monoclinic Ag3C3N3TeS2 in Cm; LAK; calculated band gap 2.3 eV
monoclinic ZrCaGeO5 in C2/c; HSE06; calculated band gap 5.7 eV
Ti2MoRu in Fm-3m; HSE06; volume 15 Å³/atom
hexagonal RbIF2 in P63/mmc; PBEsol; mean electron effective mass 0.84 m_e
tetragonal PdPtFe2 in P4/mmm; PBEsol; lowest optical phonon at the zone centre (negative if imaginary) 112.4 cm⁻¹
monoclinic InScSb2Se6 in Pm; mBJ; mean electron effective mass 0.54 m_e
monoclinic Ga2AlRb3O6 in C2/m; r²SCAN; bulk modulus 125 GPa
C11b molybdenum digermanide, -3.6% uniaxial strain along [100]; MS-PBEl; density of states within about 0.2 eV of the Fermi level 0.238 states/eV per atom; mean Fermi velocity 4.094 10⁵ m/s; energy relative to the unstrained cell 17.58 meV/atom; uniaxial stress, positive in tension -10.26 GPa
orthorhombic Pt3Nb2 in Immm; PBEsol; lowest optical phonon at the zone centre (negative if imaginary) 85.68 cm⁻¹
orthorhombic silicon carbide in I212121; vdW-DF2; calculated band gap 0.2 eV; vs experiment: SiC (3C): band gap = 2.3 eV (indirect; same value listed for 0 K and room temperature)
orthorhombic HgCdSTe in Pmm2, +0.8% biaxial strain in the (001) plane; HSE06; calculated smallest direct gap 0.333 eV
orthorhombic Si7C in Pmm2; SevenNet-0 (machine-learned potential); formation energy 0.2 eV/atom
hexagonal InSc3 in P63/mmc; r²SCAN; density 4.464 g/cm³; mean distance to the nearest neighbour 3.173 Å; lattice constant a 6.438 Å; lattice constant c 5.176 Å; mean distance from the In site to its 12 nearest neighbours 3.196 Å; vs experiment: density = 4.38 g/cm³ (hexagonal), a = 6.421, c = 5.183 Å (D0_19)
tetragonal Ti2ZrHfP2 in I4mm; HSE06; volume 16 Å³/atom
SrAuIn2Ge in I4mm, +1% uniaxial strain along [110]; HSE06; lowest optical phonon at the zone centre (negative if imaginary) 55.43 cm⁻¹
orthorhombic Co3RhPd in Cmmm; PBEsol; density 10.67 g/cm³; mean distance to the nearest neighbour 2.486 Å; lattice constant a 3.690 Å; lattice constant b 17.54 Å; lattice constant c 3.713 Å; mean distance from Rh to its 12 nearest neighbours 2.647 Å
Ca4Cd4SiGe3 in I4mm; LDA (remark: doubtful); density of states within about 0.4 eV of the Fermi level 0.265 states/eV per atom
rhombohedral CdGaInO4 in R3m, on the lattice of InGaZnO4; r²SCAN; calculated smallest direct gap 1.589 eV
orthorhombic Bi3Zn4Ba2P in C222, +3% biaxial strain in the (001) plane; PBEsol; mean in-plane stress, positive in tension 2.314 GPa
Hf2Zr2CN3 in Pmmm; LAK (remark: doubtful: it includes the strain energy of another functional's geometry); formation energy -1.7 eV/atom
monoclinic Ca2Ge4AsP3 in Pm, +6.75% shear strain between [010] and [001]; r²SCAN+rVV10; mean distance to the nearest neighbour 2.542 Å; shortest distance from Ca to its first shell of neighbours 2.788 Å; longest distance from Ca to its first shell of neighbours 3.051 Å
monoclinic ordered SbSe1.5S0.5 in Cm; r²SCAN+D3(BJ); formation energy -0.3 eV/atom
monoclinic AlIn2P2As in Cm; SevenNet-0+D3(BJ) (machine-learned potential) (remark: without LO-TO splitting); highest zone-center phonon frequency 389 cm-1
BaIBr in Pnma; r²SCAN+D3(BJ); lowest optical phonon at the zone centre (negative if imaginary) 47.47 cm⁻¹; mean electronic relative permittivity 3.842; long-wavelength refractive index (mean over directions) 1.960
Ag2CuAsTe4 in I-4, -1% biaxial strain in the (110) plane; PBEsol; volume 29 Å³/atom
cubic ZnNiSc2 in Fm-3m; PBEsol; formation energy -0.4 eV/atom
Na2CoSnI6 in R3; HSE06 (remark: doubtful: the run may have ended in a false, metastable or unconverged electronic or spin state); calculated band gap 0.0 eV
trigonal Ga2Cu2ScY in P-3m1, at 9 GPa; SevenNet-0 (machine-learned potential); lowest optical phonon at the zone centre (negative if imaginary) 91.32 cm⁻¹
rhombohedral RuFrCl6 in R-3; MS-PBEl (remark: not the ground state); volume 37 Å³/atom
YNiSi in P63/mmc; PET-OMat-S (machine-learned potential); lowest optical phonon at the zone centre (negative if imaginary) 104.2 cm⁻¹
In3Al2AsSb4 in R3m; PET-OMat-S (machine-learned potential); formation energy -0.1 eV/atom
tetragonal Zn2Au2La in I4/mmm, +1.5% uniaxial strain along [001]; r²SCAN-L; density of states within about 0.2 eV of the Fermi level 0.580 states/eV per atom